Simulation summary

Tl2Ag2HfSe4 (space group C2/m) was studied in r²SCAN+rVV10 shifted to the HSE06 gap, where its long-wavelength refractive index equals 3.20, its high-frequency dielectric constant equals 10.3, its refractive index at 589 nm equals 3.89, its Δn (long-wavelength limit) equals 0.244, its birefringence Δn at 589 nm equals 0.789 and its absorption threshold for vertical transitions at α = 1 μm⁻¹ equals 1.27 eV.
Within r²SCAN shifted to the HSE06 gap, AgBi6O4(AsO4)4 (space group P-1) is found to have a long-wavelength refractive index of 2.13, a high-frequency dielectric constant of 4.55, a refractive index at 589 nm of 2.41, a Δn (long-wavelength limit) of 0.076, a birefringence Δn at 589 nm of 0.279 and an absorption threshold for vertical transitions at α = 1 μm⁻¹ of 2.05 eV.